DFT results

According to r2SCAN meta-GGA, La4MgNi2 [Cc] has a NN La–Ni separation of 2.64 Å and a NN Mg–Ni separation of 2.66 Å.